m-hafnia, complex of a Ti substitutional on Hf and a Zr substitutional on Hf (Ti_Hf–Zr_Hf), charge -2, spin 1, about C1 symmetry, nucleus: Zr with 7 O at 1.96 to 2.31 Å, part of the defect, 3.91 Å from the atom with the most spin | DD-PBE0 on HSE06 geometries | site spin magnetisation (Voronoi-cell integration) 0.023 electrons
HCOOH* → HCOO* + H* on Mo(321) precovered with 3.6 N(CH3)2/nm², surface cell area 1.11 nm² | harmonic transition-state theory on rev-vdW-DF2 (remark: this method missed its lab check on clean surfaces' barriers) | log10 of the rate constant of the forward reaction in s⁻¹ at 200 °C 9.8 | log10 of the rate constant of the forward reaction in s⁻¹ at 300 °C 10.5 | log10 of the rate constant of the forward reaction in s⁻¹ at 400 °C 10.9 | log10 of the backward rate constant in site⁻¹ s⁻¹ at 300 °C and unit coverages -2.8
atomic H adsorbed on Si-terminated NbSi2(10-12) precovered with 3.9 SiCl per nm², 1.53 nm² cell | r²SCAN+rVV10//rev-vdW-DF2 (remark: the same calculation in rev-vdW-DF2 missed its lab check on clean surfaces) | formation energy relative to H2(g) -0.11 eV | weakening of adsorption relative to the clean surface (positive if weaker) 0.43 eV
non-crystalline In2O3, O atom (bonded to 4 In; 2.80 Å from the defect) at interstitial H (charge -1; as H on metal; nearest metals In at 2.0 Å, In at 2.1 Å, In at 2.4 Å, In at 2.8 Å and In at 3.3 Å) | HSE06 on r²SCAN geometries (remark: such values missed their lab check; a learned potential made the glass; usually not the lowest form at this charge) | NQCC C_Q for ¹⁷O -2.98 MHz
gaseous SbMe2(tBu), name: (tert-butyl)dimethylantimony | CCSD(T)//ωB97X-D3(BJ) (remark: not checked against measurements) | vertical ionization energy 8.07 eV | adiabatic IP 7.62 eV
hydroxylated wurtzite ZnO(0001), with 5.6 bridging OH per nm², Cl atom (bonded to Zn of the surface) of reacted AlCl3 (split into AlCl2 (on O and Zn) and Cl (on Zn)), coverage 0.92 per nm² | r²SCAN ΔSCF on r²SCAN+rVV10 geometries (remark: not checked against measurements; the slab has an unscreened polarization field; other products may be lower) | Cl 2p3/2 BE shift (reference: Cl attached to Al in AlCl3 vapor) -4.91 eV | Cl 2p3/2 binding-energy shift excluding final-state relaxation, relative to Cl bound to Al in gaseous AlCl3 -2.92 eV | final-state relaxation contribution to the Cl 2p3/2 chemical shift from chlorine bonded to aluminum in the free AlCl3 molecule -1.99 eV
HZO (HfZrO4) (space group P-1, no. 2), Cr in an interstitial position (Cr_i), ordered phase of the alloy | r²SCAN with HSE06 band edges (remark: a lower state may be missing; a charge may not be stable; the carriers may be the host's own; a further charge may be stable) | q_min (lowest stable charge state) -3 e
amorphous mixed oxide of indium, gallium and zinc in the atomic proportions 5:1:6, O atom (bonded to 3 In and 1 Zn; 3.39 Å from the defect) at an O vacancy holding one H (charge -1; as H on metal; the missing O was bonded to 1 In, 1 Ga and 2 Zn; nearest metals Ga at 1.5 Å, Zn at 1.9 Å, In at 2.0 Å, Zn at 2.7 Å and Zn at 2.8 Å) | DFT-r2SCAN (remark: such values missed their lab check; a learned potential made the glass; it may ionize in a larger cell; metals trap two of the electrons, and in HSE06 such forms are almost never as stable as charge +1) | NQCC C_Q for ¹⁷O 2.52 MHz | electric-field-gradient (EFG) asymmetry η 0.58